formula & space group & case & theory & remark & surface energy referenced to the bulk and molecular H$_{2}$ [J/m²] \\
\hline
SiGe & Pmm2 & (010) surface, 21.8 Å film, hydrogen-capped & PBE & - & 0.235 \\
(11$\bar{2}$0) ordered Sn$_{0.25}$Si$_{0.75}$ surface & P3m1, no. 156 & 4.1 Å film, hydrogen-capped & LDA & doubtful: it includes the strain energy of another functional's geometry & 0.042 \\
(110) 3C-silicon carbide surface & F$\bar{4}$3m, no. 216 & 6.2 Å film, hydrogen-capped & PET-MAD-S 1.6+D3(BJ) (machine-learned potential) & - & 0.270 \\
(010) SnSi$_{2}$ surface & Imm2, no. 44 & 18.6 Å film, hydrogen-capped & WC & doubtful: it includes the strain energy of another functional's geometry & 0.234 \\
(110) zinc-blende Sn$_{0.5}$Ge$_{0.5}$ surface & - & 6.6 Å film, hydrogen-capped & LDA & doubtful: it includes the strain energy of another functional's geometry & 0.281 \\
(110) ordered Ge$_{0.4}$Si$_{0.6}$ surface & C2/m, no. 12 & 7.7 Å film, hydrogen-capped & RPBE & doubtful: it includes the strain energy of another functional's geometry & 0.143 \\
(001) diamond-cubic germanium surface & - & 5.8 Å film, hydrogen-capped & PBE & - & 0.600 \\
(100) ordered Ge$_{0.2}$Si$_{0.8}$ surface & C2/m, no. 12 & 5.6 Å film, hydrogen-capped & SevenNet-l3i5 (machine-learned potential) & - & 0.262 \\